First-principles data

[HSE] Hf2Pd3Pt3 (space group Fmmm): E_form = -1.17 eV per atom